[r2SCAN] FeRuRhGa (F4̄3m, #216): unscreened Drude plasma frequency ħω_p = 4.65 eV, lowest plasmon frequency = 19.49 eV, solar absorptance α_s (opaque) = 44 %, visible transmittance T_vis at a film thickness of 10 nm = 14 %, average interband ε₂ between 800 and 2500 nm = 17
[r2SCAN] Y₃MgIr₈ (R3m, #160): unscreened Drude plasma frequency ħω_p = 2.80 eV, minimum principal-axis bare plasma energy ħω_p,min = 2.66 eV, lowest plasmon frequency = 14.65 eV, plasmonic FOM (−Re ε/Im ε) at 633 nm = 0.31, solar absorptance α_s (opaque) = 33 %, visible transmittance T_vis at a film thickness of 10 nm = 12 %
[r2SCAN] Y₃Mg₃PtCuGa (P6̄, #174): unscreened Drude plasma frequency ħω_p = 3.64 eV, minimum principal-axis bare plasma energy ħω_p,min = 2.74 eV, lowest plasmon frequency = 12.61 eV, plasmonic FOM (−Re ε/Im ε) at 633 nm = 0.21, solar absorptance α_s (opaque) = 37 %, visible transmittance T_vis at a film thickness of 10 nm = 23 %
[r2SCAN] CaY2Pd4Ga2 (C2/m): unscreened Drude plasma frequency ħω_p = 3.90 eV, minimum principal-axis bare plasma energy ħω_p,min = 2.85 eV, lowest plasmon frequency = 11.92 eV, plasmonic FOM (−Re ε/Im ε) at 633 nm = 0.73, solar absorptance α_s (opaque) = 37 %, visible transmittance T_vis at a film thickness of 10 nm = 43 %
[r2SCAN] TiW₄Si₁₀ (I4/mmm, #139): unscreened Drude plasma frequency ħω_p = 3.10 eV, minimum principal-axis bare plasma energy ħω_p,min = 1.28 eV, solar absorptance α_s (opaque) = 54 %, visible transmittance T_vis at a film thickness of 10 nm = 24 %, hyperbolic spectral bandwidth Δ(ħω) = 0.00 eV, average interband ε₂ between 800 and 2500 nm = 16
[r2SCAN] Sr₂PdAu₃Zn₄ (P4̄m2, #115): unscreened Drude plasma frequency ħω_p = 5.00 eV, minimum principal-axis bare plasma energy ħω_p,min = 3.76 eV, lowest plasmon frequency = 8.69 eV, plasmonic FOM (−Re ε/Im ε) at 633 nm = 0.99, solar absorptance α_s (opaque) = 27 %, visible transmittance T_vis at a film thickness of 10 nm = 33 %
[r²SCAN+rVV10] La₈SiBi₃Te₄ (R3̄m, #166): unscreened Drude plasma frequency ħω_p = 3.39 eV, lowest plasmon frequency = 1.01 eV, width of the transparent region above the plasmon frequency = 0.16 eV, solar absorptance α_s (opaque) = 65 %, visible transmittance T_vis at a film thickness of 10 nm = 46 %, hyperbolic spectral bandwidth Δ(ħω) = 0.00 eV
[r2SCAN] Sr₃MgZn₂ (P4/mmm, #123): unscreened Drude plasma frequency ħω_p = 4.36 eV, lowest plasmon frequency = 9.18 eV, plasmonic FOM (−Re ε/Im ε) at 633 nm = 0.79, solar absorptance α_s (opaque) = 32 %, visible transmittance T_vis at a film thickness of 10 nm = 41 %, hyperbolic spectral bandwidth Δ(ħω) = 0.00 eV
[r2SCAN] YZr₂B₆ (P6/mmm, #191): unscreened Drude plasma frequency ħω_p = 5.06 eV, minimum principal-axis bare plasma energy ħω_p,min = 4.79 eV, lowest plasmon frequency = 19.87 eV, solar absorptance α_s (opaque) = 51 %, visible transmittance T_vis at a film thickness of 10 nm = 25 %, hyperbolic spectral bandwidth Δ(ħω) = 0.00 eV
[r2SCAN] Fe₆NiRh (Cmmm, #65): unscreened Drude plasma frequency ħω_p = 5.58 eV, minimum principal-axis bare plasma energy ħω_p,min = 5.41 eV, lowest plasmon frequency = 14.83 eV, plasmonic FOM (−Re ε/Im ε) at 633 nm = 0.16, solar absorptance α_s (opaque) = 37 %, visible transmittance T_vis at a film thickness of 10 nm = 23 %
[r2SCAN] Sc₈CO₃N₃ (R3̄m, #166): unscreened Drude plasma frequency ħω_p = 3.75 eV, minimum principal-axis bare plasma energy ħω_p,min = 3.66 eV, lowest plasmon frequency = 13.39 eV, solar absorptance α_s (opaque) = 57 %, visible transmittance T_vis at a film thickness of 10 nm = 63 %, hyperbolic spectral bandwidth Δ(ħω) = 0.00 eV
[r2SCAN] Sc₆SiAs₂S₃ (C2/m, #12): unscreened Drude plasma frequency ħω_p = 4.26 eV, minimum principal-axis bare plasma energy ħω_p,min = 4.20 eV, lowest plasmon frequency = 18.11 eV, solar absorptance α_s (opaque) = 59 %, visible transmittance T_vis at a film thickness of 10 nm = 41 %, hyperbolic spectral bandwidth Δ(ħω) = 0.00 eV
[r2SCAN] ScMgAl (P6₃/mmc, #194): unscreened Drude plasma frequency ħω_p = 3.09 eV, minimum principal-axis bare plasma energy ħω_p,min = 2.89 eV, lowest plasmon frequency = 13.51 eV, solar absorptance α_s (opaque) = 43 %, visible transmittance T_vis at a film thickness of 10 nm = 20 %, hyperbolic spectral bandwidth Δ(ħω) = 0.00 eV
[r2SCAN] Sc₂Mg₂Zn (I4/mmm, #139): unscreened Drude plasma frequency ħω_p = 3.15 eV, minimum principal-axis bare plasma energy ħω_p,min = 2.73 eV, lowest plasmon frequency = 12.53 eV, plasmonic FOM (−Re ε/Im ε) at 633 nm = 0.53, solar absorptance α_s (opaque) = 37 %, visible transmittance T_vis at a film thickness of 10 nm = 29 %
[r²SCAN+rVV10] Cs₂AuZnO (P2₁/m, #11): unscreened Drude plasma frequency ħω_p = 2.82 eV, minimum principal-axis bare plasma energy ħω_p,min = 0.15 eV, lowest plasmon frequency = 2.13 eV, interband absorption onset energy = 1.20 eV, width of the transparent region above the plasmon frequency = 0.03 eV, solar absorptance α_s (opaque) = 65 %
[r2SCAN] MgTi₃N₄ (Cmmm, #65): unscreened Drude plasma frequency ħω_p = 5.10 eV, minimum principal-axis bare plasma energy ħω_p,min = 4.97 eV, lowest plasmon frequency = 11.71 eV, solar absorptance α_s (opaque) = 49 %, visible transmittance T_vis at a film thickness of 10 nm = 68 %, hyperbolic spectral bandwidth Δ(ħω) = 0.00 eV
[r2SCAN] NbRu₂Cu (P4/mmm, #123): unscreened Drude plasma frequency ħω_p = 5.52 eV, minimum principal-axis bare plasma energy ħω_p,min = 4.84 eV, lowest plasmon frequency = 22.90 eV, solar absorptance α_s (opaque) = 35 %, visible transmittance T_vis at a film thickness of 10 nm = 8 %, hyperbolic spectral bandwidth Δ(ħω) = 0.00 eV
[r2SCAN] Sc3RhGa5 (P-62m): unscreened Drude plasma frequency ħω_p = 3.25 eV, lowest plasmon frequency = 14.90 eV, solar absorptance α_s (opaque) = 47 %, visible transmittance T_vis at a film thickness of 10 nm = 19 %, hyperbolic spectral bandwidth Δ(ħω) = 0.00 eV, average interband ε₂ between 800 and 2500 nm = 29
[r2SCAN] Ti₂NbRh₂Al₅ (P4/mbm, #127): unscreened Drude plasma frequency ħω_p = 1.99 eV, lowest plasmon frequency = 17.25 eV, solar absorptance α_s (opaque) = 44 %, visible transmittance T_vis at a film thickness of 10 nm = 22 %, hyperbolic spectral bandwidth Δ(ħω) = 0.00 eV, average interband ε₂ between 800 and 2500 nm = 42
[r2SCAN] Sc2Zr2Zn (I4/mmm): unscreened Drude plasma frequency ħω_p = 3.11 eV, minimum principal-axis bare plasma energy ħω_p,min = 1.84 eV, lowest plasmon frequency = 14.47 eV, plasmonic FOM (−Re ε/Im ε) at 633 nm = 0.43, solar absorptance α_s (opaque) = 38 %, visible transmittance T_vis at a film thickness of 10 nm = 34 %
[r2SCAN] ScNiCuAl (F4̄3m, #216): unscreened Drude plasma frequency ħω_p = 4.98 eV, lowest plasmon frequency = 15.05 eV, plasmonic FOM (−Re ε/Im ε) at 633 nm = 0.33, solar absorptance α_s (opaque) = 40 %, visible transmittance T_vis at a film thickness of 10 nm = 39 %, average interband ε₂ between 800 and 2500 nm = 35
[r2SCAN] Ti₂AuSi₂ (P4/mbm, #127): unscreened Drude plasma frequency ħω_p = 2.73 eV, minimum principal-axis bare plasma energy ħω_p,min = 2.49 eV, lowest plasmon frequency = 17.92 eV, solar absorptance α_s (opaque) = 48 %, visible transmittance T_vis at a film thickness of 10 nm = 26 %, hyperbolic spectral bandwidth Δ(ħω) = 0.00 eV
[r2SCAN] Zr4MoAl3 (P4/mmm): unscreened Drude plasma frequency ħω_p = 2.24 eV, minimum principal-axis bare plasma energy ħω_p,min = 1.52 eV, lowest plasmon frequency = 16.24 eV, solar absorptance α_s (opaque) = 41 %, visible transmittance T_vis at a film thickness of 10 nm = 16 %, hyperbolic spectral bandwidth Δ(ħω) = 0.00 eV
[r2SCAN] ScCoCuIn (F4̄3m, #216): unscreened Drude plasma frequency ħω_p = 3.66 eV, lowest plasmon frequency = 13.33 eV, plasmonic FOM (−Re ε/Im ε) at 633 nm = 0.03, solar absorptance α_s (opaque) = 46 %, visible transmittance T_vis at a film thickness of 10 nm = 35 %, average interband ε₂ between 800 and 2500 nm = 36